| Crystal | Symmetry | Case | Theory | Remark | Result |
|---|---|---|---|---|---|
| Cu2CdGeS4 | I-42m | at 300 K | r²SCAN | - | median mean free path of heat-carrying phonons 110 nm; median speed of heat-carrying phonons 2.4 km/s; median τ of heat-carrying phonons 42 ps |
| MnTa2S6 | P-1 | - | r2SCAN+U+rVV10 | without LO-TO splitting | highest-frequency Γ mode without LO–TO splitting 411 1/cm |